DFT results

gas-phase ion-pair formation e⁻ + SiCl3(OMe) → SiCl3⁻ + OCH3⁺ (rearranged) + e⁻ / ωB97M-V//ωB97X-D3(BJ) (remark: not checked against measurements) / thermochemical threshold energy at 0 K: 9.18 eV
electron-induced cleavage of a free W(CO)3(PH3) molecule into neutral W(CO)2(PH3), the CO⁺ fragment ion and 2 outgoing electrons / ωB97M-V//ωB97X-D3(BJ) (remark: not checked against measurements) / thermochemical threshold energy at 0 K: 16.48 eV
the gas-phase dissociative ionization e⁻ + WCp2H2 → WCpH2⁺ + Cp + 2 e⁻ / B2GP-PLYP-D3(BJ)//ωB97X-D3(BJ) (remark: not checked against measurements) / thermochemical threshold energy at 0 K: 12.61 eV
gas-phase ion-pair formation e⁻ + RhCp(CO)(PH3) → RhCp(PH3)⁻ + CO⁺ + e⁻ / B2GP-PLYP-D3(BJ)//ωB97X-D3(BJ) (remark: not checked against measurements) / thermochemical threshold energy at 0 K: 15.71 eV
gas-phase DEA reaction PtOBr2 + e⁻ → PtOBr⁻ + Br / B2GP-PLYP-D3(BJ)//ωB97X-D3(BJ) (remark: not checked against measurements; a ground state's spin is unsure) / thermochemical threshold energy at 0 K: -1.86 eV
gas-phase ion-pair dissociation e⁻ + CrO2Cl(NH2) → CrOCl(NH2)⁺ + O⁻ + e⁻ / CCSD(T)//ωB97X-D3(BJ) (remark: not checked against measurements; some of this molecule's thresholds have a large triples correction) / thermochemical threshold energy at 0 K: 12.75 eV
e + SiH2FBr → F + SiH2Br+ + 2e (dissociative ionization, gas phase) / B2GP-PLYP-D3(BJ)//ωB97X-D3(BJ) (remark: not checked against measurements) / thermochemical threshold energy at 0 K: 14.19 eV
H⁺ fragment ion production via e⁻ + PH2(CF3) → PH(CF3) + H⁺ + 2e⁻ in the gas phase / B2GP-PLYP-D3(BJ)//ωB97X-D3(BJ) (remark: not checked against measurements) / thermochemical threshold energy at 0 K: 16.98 eV